Calculated properties

InGaPSb [P2221]; PBEsol; compression modulus: 58 GPa